AsHfZr (P-62m) by DFT-r2SCAN -> volume-normalized absorption cross section of a small nanosphere in water (400–700 nm) 17 μm²/μm³, volume-normalized absorption cross section of a small nanosphere in water (700–1350 nm) 3.3 μm²/μm³
BaAg2SiTe3Se (P1) by r²SCAN+rVV10 -> DOS-weighted average of E − E_VBM over occupied Te 5s states -11.84 eV, number of electrons in occupied 5p states per Te atom 4.7, DOS-weighted average of E − E_VBM over occupied Te 5p states -3.31 eV, number of electrons in occupied 4p states per Se atom 4.8, DOS-weighted average of E − E_VBM over occupied Se 4p states -3.78 eV
CrMoPt6 (P4/mmm) by DFT-r2SCAN -> average interband dielectric loss factor ε″ over the 800–2500 nm band 72
Ba4CuAg3 (Pmm2) by DFT-r2SCAN -> reflectivity at 450 nm 41 %, reflectivity at 550 nm 51 %, reflectivity at 633 nm 56 %, reflectivity at 650 nm 58 %
Ga3Si2Sr3 (Cmcm) by DFT-r2SCAN -> average Bader charge of Sr 1.34 e, average Bader charge of Ga -0.61 e, average Bader charge of Si -1.09 e
Ca2Ga6Al (P-3m1) by DFT-r2SCAN -> magnitude of the Ga quadrupole coupling constant 20.1 MHz, highest Ga NQR frequency 10.9 MHz, EFG V_zz (Al) -0.89 ×10²¹ V/m², η_Q(Al) 0.00, magnitude of the Al quadrupole coupling constant 3.15 MHz, highest Al NQR frequency 0.946 MHz
Co2CuHf (P4/mmm) by DFT-r2SCAN -> volume-normalized absorption cross section of a small nanosphere in water (400–700 nm) 9.0 μm²/μm³, volume-normalized absorption cross section of a small nanosphere in water (700–1350 nm) 2.8 μm²/μm³
Br6KPbSc (P-31c) by r²SCAN+rVV10 -> ⟨V_Bader⟩(K) 22.1 Å3, ⟨V_Bader⟩(Pb) 25.5 Å3, ⟨V_Bader⟩(Sc) 10.4 Å3, ⟨V_Bader⟩(Br) 41.5 Å3
SrNpAs2 (R-3m) by DFT-HSE06 -> calculated VBM–CBM gap 0.00 eV
GaMg2Zn (P4/mmm) by DFT-r2SCAN -> ε_2^inter(3 eV) 9.9, ε_2^inter(5 eV) 1.9
CuFNaO4S (C2/c) by r²SCAN+U -> net spin moment 0.00 Bohr magnetons per atom
As3La2PPt4 (P-4m2) by DFT-r2SCAN -> reflectivity at 450 nm 45 %, reflectivity at 550 nm 44 %, reflectivity at 633 nm 45 %, reflectivity at 650 nm 46 %
AlAu8Zn2 (C2/m) by DFT-r2SCAN -> Au 5d partial density of states at the Fermi level per eV per Au atom 0.074, Zn 3d partial density of states at the Fermi level per eV per Zn atom 0.005, Al 3p partial density of states at the Fermi level per eV per Al atom 0.39
HfNi2Zn3 (P6/mmm) by DFT-r2SCAN -> real part of the dielectric constant at a wavelength of 633 nm -2.5, optical dielectric constant (imaginary part, 633 nm) 15
Ce3NbO4S3 (Pbam) by r²SCAN shifted to the HSE06 gap -> static index of refraction (electronic only) 2.27, high-frequency relative permittivity 5.15, optical constant n at 589 nm 2.36, Δn (long-wavelength limit) 0.081, birefringence at 589 nm 0.095, Abbe's number 15
RbCa2Ta3O10 (P4/mmm) by DFT-r2SCAN -> average Bader charge of Rb 0.90 e, average Bader charge of Ca 1.65 e, average Bader charge of Ta 2.99 e, average Bader charge of O -1.32 e